Relaxed structures from a DFT study of interstitial Li at the C core of the basal 30° Shockley partial in SiC (P63mc)

They can include metastable forms and reference structures, such as a clean host or a free molecule. Learned potentials proposed many of the starting structures, and made any amorphous part.

The defect in the dipole's cell (C448LiSi448, net moment 1 μB), relaxed in r2SCAN:
897
Lattice="19.1785 -20.1684 -0.681 18.2296 20.1684 0.7312 0 0 12.3107" pbc="T T T"
Si 20.819 -2.199 0.133
C 15.41 -0.331 0.074
C 17.266 -17.956 0.193
Si 20.829 -17.331 0.198
C 20.897 -5.353 0.242
Si 19.106 -4.729 0.228
C 19.054 -2.833 0.158
C 24.432 -2.8 0.185
Si 15.503 -2.22 0.183
Si 26.208 -2.137 0.197
C 15.55 -15.434 0.286
C 20.883 -15.44 0.251
Si 19.11 -14.808 0.261
C 19.139 -12.912 0.291
C 24.5 -12.926 0.315
Si 15.583 -12.289 0.325
Si 20.923 -12.289 0.292
C 15.592 -10.405 0.325
C 20.931 -10.397 0.303
Si 17.369 -9.773 0.302
Si 22.713 -9.762 0.324
C 17.363 -7.88 0.283
C 22.705 -7.861 0.318
Si 15.584 -7.264 0.297
Si 20.918 -7.244 0.284
C 15.566 -5.378 0.268
Si 13.787 -4.764 0.304
Si 24.473 -4.696 0.278
C 13.755 -2.869 0.258
Si 10.231 -2.429 0.257
C 13.804 -12.904 0.364
C 10.256 -10.392 0.427
C 26.287 -10.403 0.385
Si 12.036 -9.777 0.375
C 12.033 -7.896 0.354
Si 10.25 -7.294 0.413
Si 26.284 -7.211 0.393
C 10.246 -5.423 0.411
C 26.28 -5.299 0.359
Si 28.069 -9.768 0.452
C 28.065 -7.855 0.478
Si 8.467 -4.803 0.494
Si 29.894 -4.699 0.544
C 8.469 -2.926 0.528
C 31.671 -5.35 0.597
C 29.938 -2.801 0.604
Si 8.612 0.254 0.604
C 3.211 -2.846 0.667
Si 4.986 -2.221 0.653
Si 31.751 -2.191 0.691
C 5.046 -0.327 0.748
C 31.878 -0.297 0.837
Si 3.308 0.314 0.778
Si 35.417 0.321 0.84
Si 30.141 0.344 0.91
C 3.417 2.205 0.877
Si 7.043 2.789 0.945
C 8.845 2.113 0.992
C 30.201 2.243 1.025
Si 33.736 2.846 0.962
C 7.088 4.686 0.999
Si 5.3 5.339 0.967
Si 7.111 7.861 1.042
Si 28.479 2.972 1.142
Si 10.698 5.299 1.124
Si 32.015 5.375 1.07
C 10.69 7.213 1.125
C 28.489 4.828 1.163
Si 26.709 5.42 1.24
C 26.707 7.297 1.232
Si 12.472 7.855 1.206
Si 28.486 7.904 1.173
C 12.464 9.755 1.216
Si 24.924 10.398 1.228
C 24.926 12.279 1.224
Si 12.471 12.923 1.249
C 24.998 2.253 1.315
Si 12.538 2.8 1.349
C 12.502 4.692 1.253
C 23.182 4.753 1.322
Si 16.077 5.351 1.327
Si 21.404 5.373 1.343
C 16.051 7.247 1.284
C 21.383 7.265 1.31
Si 17.827 7.877 1.304
Si 23.152 7.897 1.284
C 17.817 9.766 1.293
C 23.148 9.776 1.266
Si 14.247 10.391 1.262
Si 19.595 10.399 1.293
C 14.252 12.291 1.283
C 19.601 12.293 1.301
Si 17.826 12.916 1.309
Si 23.155 12.907 1.27
C 17.85 14.805 1.341
C 23.169 14.79 1.301
Si 16.078 15.439 1.34
Si 21.405 15.431 1.338
Si 25.074 0.353 1.437
C 14.35 2.192 1.415
C 19.707 2.216 1.428
Si 17.919 2.838 1.426
Si 23.223 2.865 1.372
C 17.865 4.727 1.358
C 16.128 17.334 1.402
Si 17.918 17.964 1.42
C 23.343 -0.297 1.526
Si 19.807 0.321 1.535
C 17.997 19.86 1.5
C 18.057 -0.321 1.576
Si 14.473 0.3 1.58
C 19.927 -17.959 1.723
Si 18.163 -17.328 1.741
C 16.391 -2.844 1.731
C 21.731 -2.822 1.694
Si 18.15 -2.209 1.685
Si 23.501 -2.181 1.689
Li 10.673 -0.782 1.685
C 12.702 -0.339 1.656
C 18.213 -15.439 1.794
Si 16.444 -14.805 1.825
Si 21.789 -14.814 1.799
C 21.817 -12.915 1.829
Si 18.25 -12.29 1.835
C 18.259 -10.401 1.84
Si 20.038 -9.767 1.839
C 14.696 -7.882 1.845
C 20.03 -7.871 1.824
Si 18.247 -7.252 1.816
C 18.225 -5.364 1.779
C 23.581 -5.334 1.819
Si 16.441 -4.738 1.791
Si 21.782 -4.717 1.775
C 27.206 -2.721 1.816
Si 12.852 -2.247 1.785
C 16.469 -12.912 1.855
Si 12.923 -12.275 1.914
Si 23.605 -12.294 1.852
C 12.927 -10.397 1.906
C 23.609 -10.396 1.87
Si 14.702 -9.772 1.866
Si 25.392 -9.76 1.915
C 25.387 -7.848 1.921
Si 12.915 -7.27 1.88
Si 23.597 -7.23 1.861
C 12.9 -5.384 1.861
Si 11.121 -4.771 1.928
Si 27.19 -4.654 1.904
C 11.082 -2.864 1.896
Si 9.363 -9.773 1.975
C 9.362 -7.896 1.963
Si 7.587 -7.277 2.024
Si 28.964 -7.224 2.034
C 7.594 -5.402 2.048
C 28.974 -5.318 2.052
Si 5.833 -4.751 2.106
Si 7.647 -2.25 2.119
Si 29.05 -2.159 2.144
Si 32.579 -4.722 2.161
C 5.867 -2.861 2.163
C 32.629 -2.825 2.229
Si 2.346 -2.208 2.22
C 7.752 -0.361 2.193
Si 34.428 -2.201 2.268
C 2.418 -0.313 2.302
Si 0.664 0.319 2.321
Si 5.993 0.29 2.277
Si 27.635 0.55 2.347
C 34.517 -0.305 2.368
Si 32.759 0.33 2.403
C 6.116 2.178 2.449
Si 4.339 2.823 2.433
C 29.273 -0.293 2.455
C 32.842 2.22 2.496
C 4.39 4.716 2.49
Si 9.794 2.726 2.626
Si 31.09 2.861 2.566
C 9.794 4.647 2.627
C 31.123 4.75 2.615
Si 8.002 5.308 2.562
C 8.007 7.222 2.586
C 27.619 2.369 2.705
Si 29.369 5.419 2.694
C 29.375 7.296 2.703
Si 9.791 7.85 2.655
C 9.786 9.756 2.68
Si 11.568 10.393 2.746
Si 25.851 2.918 2.825
C 25.826 4.792 2.798
Si 13.395 5.334 2.801
Si 24.054 5.398 2.845
C 13.374 7.234 2.761
C 24.042 7.283 2.821
Si 15.153 7.868 2.811
Si 20.493 7.885 2.846
Si 25.817 7.904 2.777
C 15.143 9.76 2.807
C 20.484 9.771 2.83
C 25.814 9.778 2.759
Si 16.924 10.395 2.829
Si 22.26 10.403 2.81
C 11.568 12.301 2.773
C 16.93 12.292 2.843
C 22.266 12.291 2.813
Si 15.151 12.916 2.831
Si 20.493 12.915 2.84
C 11.641 2.177 2.893
C 22.356 2.23 2.93
C 15.19 4.715 2.868
C 20.527 4.737 2.893
Si 18.745 5.362 2.89
C 18.72 7.256 2.85
C 15.176 14.808 2.863
C 20.514 14.802 2.873
Si 18.747 15.436 2.89
C 18.792 17.33 2.949
C 26.054 -0.247 2.99
Si 22.447 0.336 3.046
C 17.038 2.207 2.975
Si 15.24 2.825 2.95
Si 20.577 2.848 2.952
C 15.39 -0.33 3.135
C 20.7 -0.311 3.092
Si 17.145 0.311 3.091
C 19.05 -2.833 3.237
Si 20.815 -2.199 3.212
C 17.267 -17.956 3.27
Si 20.834 -17.333 3.274
C 20.886 -15.442 3.328
Si 19.112 -14.809 3.338
C 15.559 -5.373 3.344
C 20.895 -5.353 3.32
Si 19.104 -4.728 3.307
C 13.731 -2.859 3.332
C 24.448 -2.787 3.261
Si 15.486 -2.218 3.258
Si 26.236 -2.117 3.28
Si 11.853 0.318 3.273
C 15.55 -15.434 3.363
C 13.805 -12.903 3.441
C 19.139 -12.913 3.369
C 24.499 -12.924 3.393
Si 15.584 -12.287 3.401
Si 20.924 -12.29 3.369
C 15.591 -10.402 3.4
C 20.931 -10.398 3.38
Si 17.368 -9.771 3.379
Si 22.713 -9.763 3.402
C 12.032 -7.888 3.431
C 17.36 -7.878 3.36
C 22.704 -7.862 3.395
Si 15.58 -7.259 3.374
Si 20.917 -7.244 3.362
C 26.282 -5.299 3.435
Si 13.778 -4.753 3.382
Si 24.479 -4.689 3.355
C 10.256 -10.388 3.505
C 26.287 -10.403 3.463
Si 12.035 -9.772 3.451
Si 28.069 -9.768 3.529
Si 10.253 -7.277 3.485
Si 26.284 -7.211 3.469
C 10.251 -5.4 3.488
C 28.066 -7.855 3.555
Si 8.477 -4.779 3.583
Si 29.892 -4.7 3.626
C 8.477 -2.904 3.641
Si 10.229 -2.287 3.559
C 10.266 -0.472 3.55
C 31.67 -5.35 3.676
C 3.222 -2.843 3.741
C 29.934 -2.803 3.694
Si 5.004 -2.219 3.726
Si 31.746 -2.187 3.775
C 5.091 -0.326 3.81
Si 3.333 0.312 3.846
Si 8.663 0.256 3.809
C 31.857 -0.293 3.934
Si 35.419 0.322 3.917
Si 30.1 0.352 4.006
C 3.426 2.202 3.952
Si 7.044 2.796 4.025
Si 33.737 2.846 4.039
Si 5.3 5.341 4.045
C 8.825 2.137 4.088
C 30.203 2.241 4.11
C 7.083 4.692 4.077
Si 32.017 5.375 4.147
Si 7.11 7.86 4.12
Si 28.473 2.928 4.229
C 28.485 4.803 4.245
Si 10.697 5.298 4.202
C 10.689 7.213 4.203
C 12.504 4.702 4.337
Si 26.711 5.416 4.319
C 26.709 7.296 4.309
Si 12.472 7.854 4.285
Si 28.486 7.907 4.25
C 12.463 9.754 4.295
C 23.148 9.777 4.343
Si 14.247 10.391 4.34
Si 24.925 10.401 4.305
C 24.927 12.282 4.301
Si 12.47 12.923 4.327
Si 23.157 12.911 4.347
C 24.998 2.262 4.389
Si 12.541 2.816 4.434
Si 23.224 2.867 4.446
C 17.864 4.726 4.436
C 23.181 4.755 4.399
Si 16.076 5.35 4.406
Si 21.404 5.374 4.419
C 16.051 7.246 4.362
C 21.383 7.266 4.387
Si 17.827 7.877 4.382
Si 23.153 7.897 4.361
C 17.817 9.766 4.37
Si 19.595 10.4 4.371
C 14.251 12.291 4.36
C 19.601 12.293 4.378
Si 17.826 12.916 4.387
C 17.85 14.805 4.419
C 23.174 14.794 4.377
Si 16.079 15.438 4.418
Si 21.409 15.433 4.415
Si 25.113 0.37 4.497
C 14.357 2.196 4.498
C 19.704 2.216 4.506
Si 17.916 2.836 4.505
C 16.13 17.334 4.479
Si 17.92 17.964 4.497
C 23.364 -0.288 4.586
Si 19.798 0.32 4.613
C 17.999 19.859 4.578
C 18.042 -0.32 4.653
Si 14.518 0.302 4.676
C 19.93 -17.96 4.799
Si 18.165 -17.33 4.818
C 16.381 -2.842 4.806
C 21.735 -2.82 4.768
Si 18.143 -2.208 4.761
Si 23.506 -2.173 4.761
C 12.808 -0.352 4.771
C 18.213 -15.44 4.872
Si 16.444 -14.805 4.902
Si 21.789 -14.812 4.877
C 16.469 -12.912 4.932
C 21.816 -12.914 4.907
Si 18.25 -12.29 4.912
Si 23.604 -12.293 4.93
C 18.258 -10.401 4.917
C 23.609 -10.395 4.947
Si 14.704 -9.774 4.943
Si 20.037 -9.767 4.916
C 14.7 -7.887 4.923
C 20.028 -7.871 4.902
Si 18.245 -7.252 4.893
Si 23.597 -7.23 4.937
C 12.915 -5.402 4.942
C 18.221 -5.363 4.856
C 23.582 -5.334 4.893
Si 16.435 -4.737 4.868
Si 21.784 -4.716 4.851
C 27.197 -2.731 4.897
Si 12.852 -2.241 4.884
Si 12.923 -12.274 4.99
C 12.927 -10.395 4.982
Si 25.393 -9.759 4.992
C 9.365 -7.887 5.037
C 25.387 -7.847 4.998
Si 12.923 -7.276 4.959
Si 11.141 -4.798 5.02
Si 27.188 -4.658 4.982
C 11.132 -2.942 5.034
Si 9.365 -9.768 5.051
Si 7.587 -7.274 5.1
Si 28.964 -7.225 5.112
C 7.593 -5.401 5.125
C 28.972 -5.321 5.13
Si 5.832 -4.75 5.185
Si 32.581 -4.723 5.237
C 5.857 -2.861 5.247
Si 7.629 -2.241 5.211
Si 29.021 -2.148 5.223
C 32.634 -2.828 5.304
Si 2.353 -2.208 5.296
Si 34.431 -2.201 5.344
C 7.705 -0.351 5.317
C 2.434 -0.313 5.374
C 34.524 -0.306 5.442
Si 0.672 0.318 5.396
Si 5.978 0.298 5.375
C 29.16 -0.262 5.516
Si 32.771 0.331 5.472
C 6.109 2.187 5.529
Si 4.337 2.827 5.512
C 32.846 2.221 5.574
Si 31.094 2.864 5.64
C 4.388 4.719 5.568
Si 7.999 5.311 5.64
Si 9.786 2.733 5.696
C 9.792 4.651 5.707
C 31.125 4.752 5.691
C 8.006 7.223 5.665
Si 9.791 7.85 5.733
C 27.59 2.373 5.778
Si 29.37 5.421 5.763
C 13.374 7.234 5.842
C 29.376 7.297 5.777
C 9.786 9.756 5.758
C 25.816 9.78 5.835
Si 11.568 10.393 5.824
Si 25.837 2.929 5.899
C 15.19 4.715 5.949
C 25.821 4.798 5.877
Si 13.394 5.332 5.884
Si 24.05 5.401 5.922
C 18.721 7.256 5.927
C 24.041 7.285 5.898
Si 15.153 7.868 5.889
Si 20.493 7.885 5.924
Si 25.817 7.905 5.853
C 15.143 9.76 5.885
C 20.485 9.771 5.908
Si 16.924 10.395 5.907
Si 22.261 10.404 5.887
C 11.568 12.301 5.851
C 16.93 12.291 5.921
C 22.266 12.292 5.889
Si 15.151 12.915 5.909
Si 20.494 12.916 5.917
C 15.177 14.807 5.94
C 20.516 14.803 5.949
C 25.947 -0.285 6.046
C 11.626 2.157 5.954
C 22.361 2.23 6.006
Si 15.238 2.825 6.032
Si 20.58 2.848 6.029
C 20.528 4.737 5.97
Si 18.746 5.362 5.967
Si 18.748 15.437 5.967
C 18.796 17.332 6.025
Si 22.459 0.336 6.112
Si 27.589 0.554 6.141
C 17.038 2.207 6.057
C 15.4 -0.33 6.239
C 20.709 -0.311 6.163
Si 11.822 0.272 6.238
Si 17.149 0.312 6.183
C 17.267 -17.957 6.348
C 19.053 -2.834 6.31
C 24.432 -2.8 6.34
Si 15.49 -2.219 6.344
Si 20.819 -2.199 6.286
Si 20.833 -17.333 6.352
C 15.55 -15.434 6.441
C 20.885 -15.442 6.405
Si 19.111 -14.809 6.415
C 19.139 -12.913 6.446
Si 20.924 -12.289 6.447
C 17.361 -7.879 6.438
Si 20.918 -7.244 6.438
C 15.561 -5.375 6.424
C 20.897 -5.353 6.396
Si 19.106 -4.729 6.382
Si 24.473 -4.696 6.433
C 13.74 -2.862 6.423
Si 26.208 -2.137 6.352
C 13.804 -12.903 6.518
C 24.498 -12.923 6.471
Si 15.583 -12.288 6.479
C 15.591 -10.403 6.478
C 20.931 -10.397 6.458
C 26.286 -10.402 6.541
Si 12.035 -9.774 6.529
Si 17.368 -9.772 6.456
Si 22.713 -9.762 6.479
C 12.032 -7.892 6.509
C 22.705 -7.86 6.473
Si 15.581 -7.26 6.452
Si 26.284 -7.211 6.548
C 26.28 -5.299 6.514
Si 13.781 -4.754 6.463
C 10.256 -10.391 6.58
Si 28.069 -9.768 6.607
C 28.065 -7.855 6.633
Si 10.252 -7.282 6.568
C 10.249 -5.408 6.576
Si 10.235 -2.317 6.583
C 10.236 -0.501 6.569
Si 8.474 -4.785 6.659
Si 29.893 -4.699 6.699
C 8.476 -2.914 6.715
C 31.671 -5.35 6.753
C 3.219 -2.843 6.822
C 29.938 -2.801 6.759
Si 5 -2.219 6.807
Si 31.751 -2.191 6.846
C 5.083 -0.325 6.903
Si 3.329 0.313 6.93
Si 8.636 0.267 6.891
C 31.877 -0.297 6.993
Si 35.417 0.321 6.994
C 3.423 2.203 7.031
Si 30.14 0.345 7.066
Si 7.038 2.8 7.103
Si 33.737 2.845 7.117
Si 5.298 5.343 7.122
C 8.823 2.139 7.168
C 30.2 2.243 7.181
C 7.081 4.694 7.156
Si 32.016 5.375 7.224
Si 7.109 7.861 7.197
Si 28.479 2.972 7.297
C 28.489 4.828 7.318
Si 10.695 5.296 7.28
C 10.689 7.212 7.281
Si 28.487 7.904 7.327
C 12.497 4.683 7.414
Si 26.709 5.421 7.395
C 16.053 7.248 7.439
C 26.707 7.298 7.386
Si 12.471 7.855 7.363
Si 23.153 7.897 7.439
C 12.463 9.755 7.372
C 17.817 9.766 7.448
C 23.148 9.777 7.421
Si 14.247 10.391 7.418
Si 19.595 10.4 7.448
Si 24.925 10.4 7.382
C 14.251 12.292 7.438
C 24.927 12.281 7.376
Si 12.471 12.924 7.404
Si 23.157 12.91 7.424
C 24.998 2.253 7.47
Si 12.522 2.783 7.505
Si 23.224 2.865 7.526
C 17.867 4.727 7.513
C 23.182 4.753 7.477
Si 16.079 5.351 7.483
Si 21.404 5.373 7.497
C 21.383 7.265 7.465
Si 17.828 7.877 7.46
C 19.601 12.293 7.455
Si 17.825 12.916 7.464
C 17.85 14.805 7.495
C 23.173 14.793 7.455
Si 16.079 15.439 7.495
Si 21.408 15.433 7.493
Si 25.074 0.353 7.592
C 14.344 2.189 7.577
C 19.709 2.216 7.582
Si 17.921 2.838 7.581
C 16.129 17.334 7.556
Si 17.919 17.964 7.573
C 18.065 -0.321 7.726
C 23.343 -0.297 7.68
Si 19.811 0.321 7.688
C 17.998 19.86 7.652
C 21.731 -2.822 7.848
Si 18.154 -2.21 7.837
Si 23.502 -2.181 7.843
Si 14.473 0.296 7.758
C 19.927 -17.958 7.877
Si 18.163 -17.328 7.895
C 18.213 -15.439 7.949
C 18.227 -5.365 7.933
Si 16.444 -4.74 7.944
Si 21.782 -4.718 7.929
C 16.398 -2.847 7.881
C 12.711 -0.358 7.857
Si 16.444 -14.805 7.979
Si 21.787 -14.812 7.954
C 16.469 -12.913 8.009
C 21.815 -12.914 7.985
Si 18.25 -12.29 7.989
Si 23.604 -12.292 8.007
C 18.259 -10.402 7.994
C 23.608 -10.395 8.025
Si 14.703 -9.774 8.021
Si 20.038 -9.768 7.993
C 14.698 -7.886 8.001
C 20.031 -7.872 7.979
Si 12.918 -7.275 8.036
Si 18.248 -7.253 7.97
Si 23.597 -7.23 8.016
C 12.904 -5.394 8.02
C 23.581 -5.334 7.974
C 27.206 -2.721 7.971
Si 12.84 -2.241 7.963
Si 12.923 -12.276 8.068
C 12.927 -10.399 8.059
Si 9.362 -9.777 8.127
Si 25.392 -9.759 8.07
C 9.359 -7.902 8.112
C 25.387 -7.847 8.076
Si 11.125 -4.785 8.107
Si 27.19 -4.654 8.059
C 11.096 -2.891 8.133
Si 7.586 -7.28 8.177
Si 28.964 -7.223 8.19
C 7.591 -5.406 8.203
C 28.974 -5.317 8.207
Si 5.832 -4.752 8.263
Si 32.579 -4.722 8.316
C 5.862 -2.86 8.327
Si 7.642 -2.255 8.288
Si 29.05 -2.159 8.299
C 32.629 -2.825 8.384
Si 2.343 -2.208 8.372
Si 34.428 -2.201 8.422
C 7.744 -0.361 8.416
C 2.417 -0.313 8.448
C 34.517 -0.305 8.521
Si 0.663 0.319 8.471
Si 5.986 0.293 8.46
Si 27.634 0.55 8.503
C 29.273 -0.293 8.61
Si 32.759 0.33 8.558
C 6.109 2.182 8.609
Si 4.333 2.825 8.59
C 4.388 4.718 8.646
C 32.842 2.22 8.651
Si 31.09 2.861 8.721
Si 7.997 5.312 8.718
C 8.006 7.224 8.742
Si 9.772 2.732 8.78
C 9.789 4.649 8.787
C 31.123 4.75 8.769
Si 29.369 5.418 8.849
Si 9.791 7.85 8.81
C 9.786 9.756 8.836
C 27.619 2.369 8.86
C 13.375 7.232 8.916
C 29.375 7.295 8.858
Si 25.816 7.903 8.932
C 25.813 9.776 8.913
Si 11.568 10.394 8.902
C 11.568 12.301 8.928
C 11.603 2.131 9.046
Si 25.851 2.918 8.98
C 15.192 4.715 9.022
C 20.528 4.737 9.048
C 25.826 4.791 8.953
Si 13.396 5.33 8.953
Si 18.746 5.362 9.045
Si 24.053 5.397 9
C 18.721 7.256 9.005
C 24.042 7.282 8.976
Si 15.154 7.867 8.966
Si 20.493 7.885 9.001
C 15.143 9.76 8.962
C 20.485 9.771 8.985
Si 16.924 10.395 8.985
Si 22.26 10.403 8.964
C 16.93 12.292 8.998
C 22.265 12.291 8.966
Si 15.151 12.916 8.986
Si 20.493 12.915 8.994
C 15.176 14.808 9.018
C 20.514 14.802 9.025
Si 18.746 15.436 9.044
C 26.054 -0.247 9.145
C 17.043 2.207 9.129
C 22.358 2.231 9.085
Si 15.243 2.825 9.102
Si 20.579 2.849 9.107
C 18.791 17.33 9.102
C 20.703 -0.311 9.246
Si 17.164 0.311 9.243
Si 22.449 0.336 9.201
C 15.426 -0.336 9.285
C 17.266 -17.956 9.425
Si 20.828 -17.331 9.429
C 19.054 -2.834 9.391
C 24.448 -2.787 9.416
Si 15.505 -2.224 9.41
Si 20.817 -2.198 9.366
Si 26.236 -2.117 9.436
Si 11.793 0.246 9.419
C 15.55 -15.434 9.518
C 20.883 -15.44 9.483
Si 19.11 -14.808 9.493
C 19.138 -12.913 9.524
C 24.497 -12.922 9.548
Si 20.923 -12.289 9.525
C 20.931 -10.398 9.536
Si 17.369 -9.773 9.534
C 17.364 -7.881 9.515
Si 15.586 -7.265 9.529
Si 20.918 -7.244 9.517
C 15.57 -5.381 9.499
C 20.897 -5.354 9.475
Si 13.792 -4.767 9.534
Si 19.107 -4.729 9.461
Si 24.479 -4.689 9.51
C 13.76 -2.877 9.482
C 13.805 -12.904 9.596
Si 15.584 -12.289 9.556
C 15.593 -10.406 9.554
C 26.286 -10.402 9.619
Si 12.036 -9.779 9.605
Si 22.713 -9.763 9.557
C 12.033 -7.899 9.586
C 22.705 -7.862 9.551
Si 10.248 -7.303 9.638
Si 26.284 -7.211 9.624
C 10.242 -5.439 9.644
C 26.282 -5.299 9.59
C 10.255 -10.392 9.659
Si 28.069 -9.767 9.685
C 28.066 -7.855 9.71
Si 8.473 -4.8 9.738
Si 10.231 -2.332 9.731
C 31.671 -5.35 9.831
Si 29.892 -4.699 9.782
C 8.472 -2.923 9.803
C 29.934 -2.803 9.849
C 3.208 -2.845 9.896
Si 4.983 -2.221 9.88
Si 31.746 -2.187 9.93
C 5.051 -0.326 9.965
Si 3.309 0.314 9.999
Si 8.577 0.259 10.014
C 31.858 -0.293 10.089
Si 35.418 0.322 10.071
C 3.417 2.205 10.108
Si 30.1 0.353 10.161
C 8.807 2.136 10.248
Si 7.027 2.804 10.183
Si 33.737 2.846 10.194
C 7.079 4.696 10.235
Si 5.295 5.345 10.201
C 10.214 -0.519 10.312
C 30.203 2.241 10.265
Si 32.016 5.374 10.302
Si 7.109 7.862 10.275
Si 28.473 2.928 10.384
C 28.485 4.803 10.4
Si 10.698 5.299 10.354
C 10.69 7.213 10.358
Si 12.472 7.854 10.439
Si 28.485 7.905 10.405
C 12.464 9.755 10.449
C 24.998 2.262 10.545
C 12.503 4.69 10.482
Si 26.711 5.415 10.474
C 16.052 7.246 10.517
C 21.382 7.265 10.542
C 26.708 7.294 10.464
Si 17.827 7.877 10.537
Si 23.152 7.896 10.517
C 17.817 9.766 10.526
C 23.147 9.776 10.498
Si 14.247 10.391 10.495
Si 19.595 10.399 10.526
Si 24.924 10.397 10.459
C 14.252 12.292 10.516
C 19.601 12.293 10.533
C 24.925 12.277 10.454
Si 12.471 12.924 10.482
Si 17.826 12.915 10.542
Si 23.155 12.907 10.501
C 23.168 14.79 10.53
C 14.36 2.19 10.645
Si 12.539 2.799 10.568
Si 23.224 2.866 10.602
C 17.866 4.726 10.591
C 23.181 4.754 10.554
Si 16.078 5.35 10.56
Si 21.404 5.374 10.575
C 17.85 14.805 10.573
Si 16.079 15.438 10.572
Si 21.404 15.431 10.569
C 16.129 17.334 10.633
C 23.364 -0.288 10.742
Si 25.113 0.37 10.653
C 19.708 2.216 10.661
Si 17.92 2.837 10.659
Si 17.918 17.964 10.651
C 17.997 19.86 10.729
C 18.053 -0.32 10.809
Si 14.552 0.297 10.804
Si 19.805 0.321 10.769
C 21.734 -2.819 10.924
Si 18.152 -2.209 10.917
Si 23.506 -2.173 10.916
C 12.86 -0.376 10.873
C 19.926 -17.958 10.955
Si 18.162 -17.328 10.973
C 18.212 -15.439 11.027
Si 21.785 -14.81 11.033
Si 18.248 -7.254 11.049
C 18.226 -5.365 11.012
C 23.582 -5.334 11.049
Si 16.442 -4.74 11.023
Si 21.784 -4.716 11.006
C 16.394 -2.845 10.961
Si 12.886 -2.271 11.019
Si 16.443 -14.805 11.058
C 16.468 -12.912 11.088
C 21.815 -12.913 11.063
Si 12.923 -12.276 11.146
Si 18.25 -12.29 11.068
Si 23.604 -12.293 11.086
C 12.928 -10.399 11.138
C 18.258 -10.402 11.073
C 23.608 -10.395 11.103
Si 14.708 -9.781 11.099
Si 20.038 -9.768 11.072
Si 25.393 -9.759 11.148
C 14.708 -7.898 11.078
C 20.03 -7.872 11.057
Si 12.933 -7.296 11.113
Si 23.597 -7.23 11.093
C 12.934 -5.43 11.094
Si 27.187 -4.657 11.137
C 11.182 -3.039 11.132
C 27.197 -2.731 11.052
Si 9.363 -9.777 11.208
C 9.36 -7.9 11.194
C 25.387 -7.847 11.153
Si 11.159 -4.867 11.156
Si 7.584 -7.285 11.255
Si 28.964 -7.225 11.268
C 7.583 -5.413 11.278
C 28.972 -5.321 11.285
Si 5.821 -4.759 11.339
Si 32.581 -4.723 11.393
C 5.832 -2.872 11.399
Si 7.588 -2.258 11.352
Si 29.021 -2.147 11.378
C 32.635 -2.828 11.459
Si 2.344 -2.208 11.452
Si 34.431 -2.201 11.499
C 7.6 -0.364 11.462
C 2.418 -0.313 11.53
Si 5.91 0.302 11.532
C 34.525 -0.306 11.597
Si 0.662 0.319 11.551
Si 32.772 0.331 11.627
C 29.16 -0.262 11.671
C 6.094 2.187 11.686
C 32.846 2.221 11.729
Si 4.325 2.833 11.669
C 4.384 4.722 11.723
Si 9.793 2.74 11.843
Si 31.095 2.864 11.796
C 31.125 4.752 11.846
Si 8 5.311 11.794
C 8.007 7.223 11.82
C 27.59 2.373 11.934
C 9.796 4.652 11.86
Si 29.37 5.421 11.918
C 29.376 7.297 11.933
Si 9.792 7.85 11.887
C 9.786 9.756 11.913
C 25.821 4.798 12.033
Si 13.395 5.33 12.032
C 13.374 7.232 11.993
Si 15.153 7.867 12.044
Si 25.816 7.903 12.009
C 15.143 9.76 12.04
C 25.813 9.777 11.991
Si 11.568 10.393 11.979
Si 22.261 10.402 12.043
C 11.568 12.301 12.006
C 22.266 12.291 12.045
C 10.254 -0.547 12.053
C 11.641 2.16 12.101
Si 25.837 2.929 12.055
C 15.191 4.714 12.101
C 20.528 4.736 12.126
Si 18.746 5.362 12.122
Si 24.05 5.401 12.078
C 18.721 7.256 12.083
C 24.04 7.284 12.054
Si 20.493 7.885 12.079
C 20.484 9.771 12.063
Si 16.924 10.395 12.062
C 16.93 12.291 12.076
Si 15.151 12.915 12.064
Si 20.493 12.915 12.073
C 15.177 14.807 12.096
C 20.514 14.802 12.104
Si 18.746 15.436 12.122
C 25.947 -0.284 12.202
C 17.04 2.207 12.209
C 22.361 2.23 12.162
Si 15.242 2.825 12.18
Si 20.58 2.848 12.185
C 18.79 17.331 12.181
C 20.71 -0.311 12.322
Si 11.905 0.29 12.291
Si 17.156 0.312 12.335
Si 22.459 0.336 12.27
Si 27.589 0.554 12.297
